DFT results

formula & symmetry & case & functional & remark & result \\
\hline
InIrZrMg & F$\bar{4}$3m & uniaxial strain ε = -1.5% along [110] & MS2 & - & energy relative to the unstrained cell 1.806 meV/atom; uniaxial stress, positive in tension -2.104 GPa \\
Pt$_{4}$MoHf & Pmmm & - & HISS & - & volume 16 Å³/atom \\
ordered In$_{0.25}$Ga$_{0.25}$Al$_{0.5}$Sb$_{0.25}$As$_{0.75}$ & Cm & - & DFT-HSE06 & - & density of states within about 0.4 eV of the Fermi level 0.353 states/eV per atom \\
Zn$_{2}$HgBeS$_{4}$ & R3m & uniaxial [1$\bar{1}$00] strain of +1.5%, laterally clamped & DFT-r2SCAN & - & theoretical smallest direct gap 1.381 eV \\
ordered Sn$_{0.4}$Ge$_{0.6}$S$_{0.4}$Se$_{0.6}$ & R3m & under 1 GPa & DFT-PBEsol & - & volume 22 Å³/atom \\
Hf4Al2CN & P-3m1 & - & DFT (LDA) & - & density of states within about 0.2 eV of the Fermi level 0.370 states/eV per atom \\
BaNi3Cu2 & P6/mmm & - & AM05 & - & density of states within about 0.2 eV of the Fermi level 0.863 states/eV per atom \\
ordered Hf$_{0.5}$Zr$_{0.5}$S$_{2}$ & C2/c & - & DFT (LDA) & doubtful: it includes the strain energy of another functional's geometry & energy of formation -1.7 eV/atom \\
NiIrBa$_{2}$O$_{6}$ & Fm$\bar{3}$m & (001) biaxial strain, ε$_{∥}$ = +3%, ε$_{⊥}$ = 0 & r2SCAN+rVV10 & - & largest spin moment on one atom 1.756 μB; energy relative to the unstrained cell 21.97 meV/atom; mean in-plane stress, positive in tension 8.377 GPa \\
HgLiNaSiSe$_{4}$ & I$\bar{4}$ & - & DFT-PBEsol & - & volume 26 Å³/atom \\
Ga$_{2}$Al$_{3}$PBi$_{4}$ & R3m & - & HISS & - & theoretical band gap 0.0 eV \\
PdIn & P6$_{3}$/mmc & - & DFT-r2SCAN & - & density 9.075 g/cm³; mean distance to the nearest neighbour 2.742 Å; lattice constant a 4.079 Å; lattice constant c 5.618 Å; mean distance from the Pd site to its 8 nearest neighbours 2.759 Å \\